SOGGA11 run on half-Heusler GePtTi in F-43m, uniaxially strained by +2% along [001], zero transverse strain finished: lowest optical phonon at the zone centre (negative if imaginary) = 185.7 cm⁻¹
MACE-MPA-0 (machine-learned potential) run on CaLa2O6V in R-3 finished: lowest optical phonon at the zone centre (negative if imaginary) = 41.20 cm⁻¹
HSE06 run on ClCs3O4Te in P-43m finished: formation energy = -1.54 eV per atom
PBEsol run on NbRu4TaTi2 in P4/mmm finished: volume = 14.8 Å³ per atom